Calculated properties

Within transition-state theory with Eckart tunneling on PBE0-D3(BJ)//ωB97X-D3(BJ), the bimolecular oxidative-addition reaction between IrCl3(g) and CH4(g) producing IrH(CH3)Cl3(g) (remark: the same calculation in ωB97M-V missed its lab check on rates; part of the path wasn't followed, so the barrier may be higher; needs a change of spin, so may be far slower; may be far slower at low pressure; strong spin-orbit coupling is left out) is found to have a log10 of the rate constant in cm³ molecule⁻¹ s⁻¹ (100 °C, triplet path, high-pressure limit) of -16.3, a log10 of the rate constant in cm³ molecule⁻¹ s⁻¹ (200 °C, triplet path, high-pressure limit) of -15.6, a log10 of the rate constant in cm³ molecule⁻¹ s⁻¹ (300 °C, triplet path, high-pressure limit) of -15.1 and a log10 of the rate constant in cm³ molecule⁻¹ s⁻¹ (400 °C, triplet path, high-pressure limit) of -14.6.

An O atom (bonded to 3 In at 2.07 to 2.14 Å) in amorphous In-Zn-O with In:Zn = 5:1 (no defects, quench #7) was studied in LAK on r²SCAN geometries (remark: such values missed their lab check; a learned potential made the glass), where its quadrupole coupling C_Q of ¹⁷O equals 3.45 MHz.

Within PBE0-D3(BJ)//ωB97X-D3(BJ), the reactant complex of the gas-phase ligand exchange Ni(CH2CHCH2)2 + Ga(CH3)3 → Ni(CH2CHCH2)(CH3) + Ga(CH2CHCH2)(CH3)2 (singlet) (remark: not checked against measurements) is found to have an enthalpy at 298 K relative to the separated reactants of -17.3 kJ/mol.

Within RPBE on r²SCAN geometries, osmium impurity atoms dissolved in Mo3Al [#223] (element-rich limits at μi = μi(pure element) or where a vacancy formation energy reaches zero, other compounds neglected) (remark: the same calculation in r2SCAN missed its lab check; this route is in doubt) is found to have an equilibrium activation energy of diffusion by Mo vacancies, from its most stable site (Mo-rich) of 5.96 eV and an equilibrium activation energy of diffusion by Mo vacancies, from its most stable site (Al-rich) of 5.65 eV.

Within rev-vdW-DF2, an adsorbed Bi monomer on fully F-capped Si(111) (one F per topmost Si) (remark: the same calculation in r2SCAN+rVV10 missed its lab check on barriers; the adatom is metastable, as it's lower once it enters or rearranges the surface; an idealized termination) is found to have a hopping diffusion barrier in the easiest direction of 0.013 eV.

Within r²SCAN with semicore states, an O atom (bonded to 1 Ga and 3 Zn at 1.94 to 2.05 Å) in amorphous In-Ga-Zn oxide (In:Ga:Zn = 2:1:3) (defect-free, quenched sample 5) (remark: such values missed their lab check; a learned potential made the glass) is found to have a quadrupole coupling C_Q of ¹⁷O of -2.23 MHz.

Within DD-PBE0 on HSE06 geometries, substitutional magnesium on the indium site complexed with substitutional germanium on the indium site in bixbyite indium(III) oxide (charge +1, spin 1/2, on the In site with 6 O at a mean 2.18 Å and the In site with 6 O at a mean 2.19 Å, about C1 symmetry, nucleus: Mg with 6 O at 2.09 to 2.28 Å, part of the defect, 2.12 Å from the atom with the most spin) (remark: a lower, rearranged state exists) is found to have a quadrupole coupling eQVzz/h of ²⁵Mg of 5.84 MHz and a net spin on the atom (in its Voronoi cell) of -0.007 electrons.

Mo (bcc) sigma-5 (310)[001] symmetric tilt boundary containing Ca (optimal segregation site, A = 0.78 nm² per solute atom) was studied in r2SCAN, where its shortest Ca-Mo distance from the solute equals 2.74 Å, its Bader charge of the Ca solute equals 1.12 e and its Voronoi volume of the Ca solute equals 19.2 Å³.